First-principles data

Compound  System  Method  B-I distance (bond that the reaction forms) [Å]  B-I Mayer bond order (bond that the reaction forms)
prereaction complex for the ligand exchange TiH$_{3}$I(g) + BH$_{3}$(g) → TiH$_{4}$(g) + BH$_{2}$I(g)  spin multiplicity 1  ωB97X-D3(BJ)  4.14  0.00